Crystal; Symmetry; System; Functional; Remark; Result
SrMnIrP2; I-4m2; -; PBEsol; -; bulk modulus 95 GPa
HfCu2; P6/mmm; biaxial ε∥ = +1.5%, (0001) plane; PBEsol; doubtful; energy relative to the unstrained cell 4.551 meV/atom
TiZr2N; Immm; -; PBEsol; -; energy of formation -1.04 eV per atom
Ruddlesden–Popper Sr3Ti2O7; I4/mmm; biaxial ε∥ = +0.8%, (001) plane; PBEsol; -; "energy relative to the unstrained cell 1.536 meV/atom; mean in-plane stress, positive in tension 2.378 GPa"